tetragonal Ru3HgSiGe (I4/mmm) was studied in DFT-r2SCAN, where its calculated bandgap energy equals 0.0 eV.
Within r2SCAN-L, triclinic Ag2AlGaSSe3 (P1) is found to have a ΔEf of -0.6 eV atom⁻¹.